Calculated properties

| crystal | symmetry | method | remark | result |
|---|---|---|---|---|
| orthorhombic TlSbO4 | Cmmm, orthorhombic | WC | doubtful: it includes the strain energy of another functional's geometry | formation energy from the elements -1.11 eV per atom |
| Cd5Zn2Se3Te4 | P1 | HSEsol | - | calculated max. energy gap near E_F 1.425 eV; calculated E_LUMO − E_HOMO 1.425 eV |